1. NaHoNiWO6 (P21), at 600 K: r2SCAN+U frequency ω at which the normalized cumulative κ_L of 100 nm grains reaches 50% 57 cm⁻¹, frequency ω at which the normalized cumulative κ_L of 100 nm grains reaches 90% 205 cm⁻¹